Ba$_{2}$Pd$_{6}$GaAs (R$\bar{3}$m)
functional: PET-MAD-S 1.6 (machine-learned potential)
softest optical mode frequency at q = 0 (negative if unstable): 27.98 cm^-1

Mg$_{5}$Hf$_{3}$ (P4/mmm)
functional: PET-OMat-S (machine-learned potential)
softest optical mode frequency at q = 0 (negative if unstable): 59.86 cm^-1

Mo$_{3}$N$_{2}$ (R$\bar{3}$m)
functional: SevenNet-0 (machine-learned potential)
softest optical mode frequency at q = 0 (negative if unstable): 67.71 cm^-1

Ag$_{2}$SnS$_{2}$Te (Cmc2$_{1}$)
functional: SevenNet-0 (machine-learned potential)
softest optical mode frequency at q = 0 (negative if unstable): 29.93 cm^-1